Calculations on Ba2Au4ZnGaIn2 [C222, orthorhombic] with SOGGA yield a ΔE_f of -0.5 eV/atom.
With optPBE-vdW, we obtain for Ag3Al [Cmmm, orthorhombic] (remark: without LO-TO splitting) a highest-frequency Γ mode without LO–TO splitting of 195 cm-1.
Calculations on RbMgAsBrCl5 [P1, triclinic] with evGW0@r2SCAN yield a calculated E_gap of 5.9 eV.
With PBEsol+D3(BJ), we obtain for laughing gas [Pnma, orthorhombic] (at p = 4 GPa) an atomic volume of 12 Å3/atom.
Calculations on NbZr2C [Cmcm] with PET-OMat-S (machine-learned potential) yield an atomic volume of 17 Å3/atom.
With rVV10, we obtain for PtPbSeTe [Amm2] a ΔE_f of -0.2 eV/atom.
With HSE, we obtain for MgH2CdO2Cl2 [P3m1] a ΔE_f of -1.5 eV/atom.
With r2SCAN+D3(BJ), we obtain for In2Ga2S3Se [R3m, rhombohedral] (biaxially strained by +2% in the (0001) plane) (remark: without LO-TO splitting) a highest-frequency Γ mode without LO–TO splitting of 312 cm-1.
With r2SCAN+SOC, we obtain for Pd2HgCu3 [P4/mmm, tetragonal] a ΔE_f of -0.1 eV/atom.
Calculations on CdZn4Te5 [R3m, rhombohedral] with PET-OMAD-S (machine-learned potential) (remark: without LO-TO splitting) yield a highest-frequency Γ mode without LO–TO splitting of 198 cm-1.
With GGA-PBEsol, we obtain for TiRh7 [Fm-3m, cubic] (biaxially strained by +2% in the (001) plane) (remark: without LO-TO splitting) a highest-frequency Γ mode without LO–TO splitting of 254 cm-1.
With r2SCAN+D3(BJ), we obtain for Sr6CuN [C2/m, monoclinic] an atomic volume of 38 Å3/atom.
With r²SCAN, we obtain for BaAgGa6 [P4/mmm, tetragonal] a ΔE_f of -0.3 eV/atom.
Calculations on MoAu5 [P2/m, monoclinic] with EAM (force field) yield an atomic volume of 17 Å3/atom.
Calculations on SrCu2Te2 [I4/mmm, tetragonal] with r²SCAN yield a ΔE_f of -0.7 eV/atom.
Calculations on MgLu2SnO6 [R-3, rhombohedral] (in the MgLa2SnO6 lattice) with HSE06+BSE yield a real part of the complex refractive index at 589 nm with excitonic effects of 2.068.
With DD-RSH-CAM, we obtain for Ga2AlBP4 [Amm2, orthorhombic] (-1.5% strain applied along the [010] axis) a calculated E_gap of 1.6 eV.
With v2-sregTM, we obtain for CsK2OCl [P4/mbm, tetragonal] an effective mass of electrons of 0.39 m₀.
Calculations on Al3As3Si3SeS2 [P31m, trigonal] with SCAN+rVV10 yield an effective mass of electrons of 0.50 m₀.
With WC, we obtain for InAl2N3 [P3m1, trigonal] (+2% strain along [0001], no Poisson relaxation) a calculated direct gap E_g,dir of 0.911 eV.
With LDA, we obtain for diphosphorus trisulfide [Pnma, orthorhombic] a directionally averaged hole effective mass (harmonic mean) of 0.604 m₀.
Calculations on Sr3Ca3CoCu2Al3 [Cm, monoclinic] (at p = 1 GPa) with HSE yield an atomic volume of 30 Å3/atom.
Calculations on ScAlN2 [P3m1, trigonal] (biaxially strained by -1.6% in the (0001) plane) with r²SCAN yield a calculated direct gap E_g,dir of 3.344 eV.
With GGA-PBEsol, we obtain for WNbRuCu [P2/m, monoclinic] a ν_H of 0.344, a polycrystalline longitudinal sound velocity of 5.416 km s⁻¹, an aggregate shear-wave velocity V_S of 2.644 km s⁻¹ and a θ_D^el of 362.9 K.